Computed values

Q: What does DFT (r2SCAN) give for Ag$_{4}$Ba$_{2}$Sn$_{5}$ in Immm?
A: The electrons per atom (filled shells, Sn 5p) is 3.1 and the band centre from the Fermi level (filled shells, Sn 5p) is -2.64 eV.

Q: What does DFT (r2SCAN) give for CaNi$_{2}$Ti in P4/mmm?
A: The field gradient Vzz (Ca) is -4.90 ×10²¹ V/m², the field gradient's asymmetry (Ca) is 0.00, the quadrupole coupling size (Ca) is 4.83 MHz, the highest NQR line (Ca) is 1.04 MHz, the field gradient Vzz (Ti) is 3.51 ×10²¹ V/m² and the field gradient's asymmetry (Ti) is 0.00.

Q: What does DFT (r2SCAN) give for Ge$_{2}$Pt$_{7}$Y$_{3}$ in Cmmm?
A: The colour CIELAB (L*) is 76, the colour CIELAB (a*) is 5, the colour CIELAB (b*) is 1 and the colour CIELAB (C*) is 5.

Task: estimate the r2SCAN+rVV10 shifted to the HSE06 gap result for C18H28N2O9 in C2.
Answer: refractive index at long wavelengths 1.66, electronic permittivity 2.76, refractive index at 589 nm 1.69, birefringence at long wavelengths 0.122, birefringence at 589 nm 0.134 and Abbe number 33

Q: What does r2SCAN+rVV10 give for C$_{15}$H$_{11}$ClO in P$\bar{1}$?
A: The gap slope with pressure is -161 meV/GPa, the calculated gap slope with log volume is 1.93 eV, the calculated least direct gap slope with log volume is 1.92 eV and the hydrostatic bulk modulus is 12.0 GPa.

Task: estimate the r2SCAN+U result for CrF$_{6}$LiZn in P$\bar{3}$1c.
Answer: hole mass (in the ab plane) 28 m_e and hole mass (along c) 14 m_e

Task: estimate the DFT (r2SCAN) result for Y5PdSe4 in C2/m.
Answer: mean Bader basin volume (Y) 16.1 Å³, mean Bader basin volume (Pd) 34.4 Å³ and mean Bader basin volume (Se) 31.9 Å³

Q: What does DFT (r2SCAN) give for LaAuPb in P63/mmc?
A: The plasma frequency is 1.95 eV, the rms Fermi velocity is 4.88 ×10⁵ m/s, the resistivity times mean free path is 69.2 ×10⁻¹⁶ Ω m², the lowest plasma frequency is 1.14 eV, the highest plasma frequency is 2.25 eV and the resistivity times mean free path along best axis is 55.1 ×10⁻¹⁶ Ω m².